When the reaction Rh(Me-amd)(CO)2* → Rh(Me-amd)(CO)* + CO* on Rh(111) precovered with 11.4 Al per nm² (1.57 nm² cell, Me-amd: N,N'-dimethylacetamidinate) is calculated with optB88-vdW//rev-vdW-DF2 (remark: the same calculation in rev-vdW-DF2 missed its lab check on clean surfaces' barriers; the layer has a lower arrangement that the search missed; the barrier may be far too high, as the path may not begin at the reactant's lowest pose; the surface itself rearranges; the search may have missed a lower arrangement of the layer; only an estimate, as no saddle converged; it binds differently on the clean surface), the energy of the transition state less that on the clean surface, both relative to the gas is 0.08 eV.